Calculated properties

| formula | theory | electron barrier from the lower sheet into the upper [eV] |
|---|---|---|
| WSeS/MoTeS van der Waals heterostructure | r²SCAN+rVV10 with HSE06 band edges | 0.726 |
| Bi2Te2Se/phosphorene van der Waals heterostructure | r²SCAN+rVV10 with HSE06 band edges | -1.16 |
| MoSSe/MoxW1−xSe2 (x = 0.75) van der Waals heterostructure | r²SCAN+rVV10 with HSE06 band edges | 0.0908 |
| SnSe2/PtSe2 van der Waals heterostructure | r²SCAN+rVV10 with HSE06 band edges | -0.967 |
| MgCl2/PtO2 van der Waals heterostructure | r²SCAN+rVV10 with HSE06 band edges | 3.09 |
| HfS2 on ZrSe2 | r²SCAN+rVV10 with HSE06 band edges | 0.0590 |
| PbFI/GeH van der Waals heterostructure | r²SCAN+rVV10 with HSE06 band edges | -1.03 |
| HfNCl/WSi2N4 van der Waals heterostructure | r²SCAN+rVV10 with HSE06 band edges | -1.19 |
| MoTeSe/GaTe van der Waals heterostructure | r²SCAN+rVV10 with HSE06 band edges | -0.574 |
| MoSe2 on HfS3 | r²SCAN+rVV10 with HSE06 band edges | 0.783 |
| MgCl2/In2Se3-oct van der Waals heterostructure | r²SCAN+rVV10 with HSE06 band edges | 3.67 |
| WSTe on MoSi2N4 | r²SCAN+rVV10 with HSE06 band edges | 0.664 |
| BiOCl on GaSe | r²SCAN+rVV10 with HSE06 band edges | -1.32 |
| YOI/BiOBr van der Waals heterostructure | r²SCAN+rVV10 with HSE06 band edges | 2.46 |
| Mo0.5W0.5S2 on PtSSe | r²SCAN+rVV10 with HSE06 band edges | -0.0712 |
| MgAl2Se4/BiITe van der Waals heterostructure | r²SCAN+rVV10 with HSE06 band edges | 1.32 |
| WS2/Bi2Te3 van der Waals heterostructure | r²SCAN+rVV10 with HSE06 band edges | 1.22 |
| MoSeTe/PtTeSe van der Waals heterostructure | r²SCAN+rVV10 with HSE06 band edges | 0.891 |
| MoS2 on BiOBr | r²SCAN+rVV10 with HSE06 band edges | 0.829 |
| CdI2/Cu2WS4 van der Waals heterostructure | r²SCAN+rVV10 with HSE06 band edges | 0.325 |
| PtSeS on PtS2 | r²SCAN+rVV10 with HSE06 band edges | -0.326 |
| CdBr2/HfSeS van der Waals heterostructure | r²SCAN+rVV10 with HSE06 band edges | 1.21 |
| HfSSe/PtSeS van der Waals heterostructure | r²SCAN+rVV10 with HSE06 band edges | -0.208 |
| AlOCl/PtO2 van der Waals heterostructure | r²SCAN+rVV10 with HSE06 band edges | 3.46 |